First-principles data

[AMSET without the carriers' screening of phonons (r²SCAN's bands fitted to HSE06's, with spin-orbit coupling)] K2ZnTe2 [Ibam]: n-type carrier mobility at 600 K computed with AMSET = 5 cm²/Vs, n-type PF_max at 600 K calculated with AMSET = 3.6 μW/(cm K²), Seebeck coefficient calculated with AMSET at 600 K and an electron concentration of 10¹⁹ cm⁻³ = -419 μV/K, peak dimensionless figure of merit for electron carriers at 600 K with an assumed phonon thermal conductivity κph = 0.19, μe (AMSET, 600 K, second-best axis) = 5 cm²/Vs, inverse electron lifetime due to polar phonons in the impurity-free crystal at 600 K = 455.4 per ps
[AMSET without the carriers' screening of phonons (r²SCAN's bands fitted to HSE06's, with spin-orbit coupling)] MgZn4Se5 [P3m1]: n-type carrier mobility at 600 K computed with AMSET = 114 cm²/Vs, n-type PF_max at 600 K calculated with AMSET = 2.9 μW/(cm K²), Seebeck coefficient calculated with AMSET at 600 K and an electron concentration of 10¹⁹ cm⁻³ = -151 μV/K, peak dimensionless figure of merit for electron carriers at 600 K with an assumed phonon thermal conductivity κph = 0.15, μe (AMSET, 600 K, second-best axis) = 121 cm²/Vs, inverse electron lifetime due to polar phonons in the impurity-free crystal at 600 K = 88.7 per ps